Crystal  Symmetry  System  Functional  Remark  Result  experimental value
CoOsSb4(110)  No. 10  slab thickness = 5.6 Å  PET-OMat-S (machine-learned potential)  -  specific surface energy 0.49 J/m^2  -
AuPd  -  film, in (110) orientation,, slab thickness ca. 10 Å, Miller indices {100} in the underlying cubic lattice, Cu substitution at the outermost Au positions  r2SCAN+SOC  -  density of states within about 0.2 eV of the Fermi energy 0.702 states/eV per atom  -
hcp Pb(10-10)  -  slab thickness = 12.0 Å  PBEsol  -  mean nearest-neighbour distance 3.347 Å; vertical distance between the film's topmost and bottommost nuclei 9.328 Å; shortest interatomic distance d_min 3.296 Å  -
CaCd2As2  P-3m1  -  PET-MAD-S 1.6+D3(BJ) (machine-learned potential)  -  formation energy per atom -0.76 eV per atom  -
HfTiO4  Pmn21  -  PBEsol  -  unit-cell edge length a 3.882 Å; b-axis length 6.207 Å; lattice constant c 9.225 Å  -
GaN(10-10)  -  slab thickness = 8.3 Å  HSE06@PBE  -  ionization potential 6.52 eV  GaN (P63mc): ionisation energy = 7.5 eV (p-type; sum of electron affinity and band gap)
WMo3S7Se  P3m1  Re substituting for Mo (site 3 of 3), 11.1% Re  rev-vdW-DF2  doubtful  net μ_spin per cell 0.106 μ_B; maximum atom-resolved spin moment 0.061 μ_B  -
AlTaHfC  No. 164  neutral antisite aluminum on the tantalum sublattice (Al_Ta), 32-atom supercell, elemental reference states  TPSS  doubtful: it includes the strain energy of another functional's geometry  defect formation enthalpy ΔHf 1.85 eV  -
CSi9  No. 119  neutral silicon vacancy (V_Si) (site 5 of 5), supercell of 50 atoms  PBE  -  density of states within about 0.4 eV of the Fermi energy 0.061 states/eV per atom  -
HfGe3Si4O16  No. 1  -  PBE0  doubtful: it includes the strain energy of another functional's geometry  enthalpy of mixing ΔH_mix from the P21 end members HfSiO4 and GeSiO4 7.674 meV atom⁻¹  -
ordered Mg0.5Cd0.5Te  No. 115  magnesium-site bismuth (Bi_Mg), 1 in every 8 substituted  PBEsol  -  unit-cell edge length a 4.583 Å; lattice constant c 6.590 Å; average of the 4 shortest interatomic distances from the doping site 3.057 Å; relative change in volume per atom 2.312 %  -
Th2S3-type Ti2O3(001)  -  slab thickness = 12.3 Å  PBE  -  specific surface energy 1.77 J/m^2  -
CdHg2S3  P3m1  (11-20) surface, 8.3 Å film  PBEsol  -  ionization potential 5.67 eV  -
BN  No. 42  neutral hydrogen interstitial (H_i), 24-atom cell, B-rich growth conditions  r2SCAN+rVV10  doubtful: it includes the strain energy of another functional's geometry  defect formation enthalpy ΔHf 3.42 eV  -
WGeSi(110)  No. 107  slab thickness = 4.6 Å  PBE  -  work function φ 4.47 eV  -
ordered Cs0.75K0.25F  No. 221  -  PBEsol  -  me* 0.44 m0  -
FeCoB  Fmmm  (110) surface, 7.1 Å film  PBEsol  -  specific surface energy 3.01 J/m^2  -
ordered AlP0.5As0.5  No. 160  neutral phosphorus vacancy (V_P), supercell of 28 atoms  r²SCAN  -  net μ_spin per cell 0.998 μ_B; maximum atom-resolved spin moment 0.063 μ_B  -
Al2Ge2O7(001)  No. 15  slab thickness = 9.1 Å  PBEsol  -  electron affinity (EA) 4.54 eV  -
InGaSe2  R3m  sheet, 1 layer  LDA  doubtful  ionization potential 6.06 eV  -
GaScO3(11-20)  No. 161  slab thickness = 5.2 Å  PBEsol  -  electron affinity (EA) 3.65 eV  -
Li6VCl8  Fm-3m  neutral Cl vacancy (6-fold site), 30-atom cell, from the pure elements  PBE  doubtful: it includes the strain energy of another functional's geometry  defect formation enthalpy ΔHf 4.85 eV  -
Hf2CoAuSn2  R3m  (11-20) surface, 6.6 Å film  LDA  -  calculated band gap 0.00 eV  -
Pb3SeTe2(110)  No. 139  slab thickness = 6.3 Å  MACE-MPA-0 (machine-learned potential)  -  specific surface energy 0.09 J/m^2  -